First-principles data

formula & space group & theory & mean electron mass [m_e] \\
\hline
trigonal HfZr$_{4}$S$_{3}$Se$_{7}$ & P3m1, no. 156 & r2SCAN & 0.58 \\